crystal  space group  method  electrical resistivity at 300 K [μΩ·cm]  measured
rock salt zirconium monocarbide  No. 225  DFT-r2SCAN  18.2  resistivity 42 μΩ cm (298 K)